rhombohedral Al3VO6 [R3, no. 146], ion: Cu, by: interstitial, directions: 1 | r2SCAN (on a learned potential's structures, which DFT didn't relax again where its forces were small, with any size correction from that potential's own relaxations) | interstitial Cu migration barrier along the lowest-energy path 1.19 eV
rhombohedral ordered Cs0.5Na0.5Zr3CoP2S2 [R-3m, no. 166] | r²SCAN | ΔEf -1.43 eV/atom
tetragonal Ti4MoN4 [I4/m, no. 87], V(N)^{×} defect, N-rich | r²SCAN | formation energy 3.48 eV
hexagonal NaNb3N4 [P6_3/mmc, no. 194] | r²SCAN | total magnetic moment per atom 0.00 μB per atom
hexagonal Mo2GeC [P6_3/mmc, no. 194] | r²SCAN | D_calc 8.65 g/cm³ | energy relative to competing phases 96 meV atom⁻¹ | cohesive energy Ec 5.75 eV/atom | D(EF) 0.51 per eV per atom
Tl3InZr2O10 [P21/m] | r²SCAN | modulus of rigidity (G) 46 GPa | elastic modulus (E) 124 GPa
InNbMoO7 [P-3] | DD-r2SCANH with spin-orbit coupling | theoretical band gap 5.36 eV
Ba2P [P63/mmc] | r2SCAN+rVV10 | bulk modulus K 15 GPa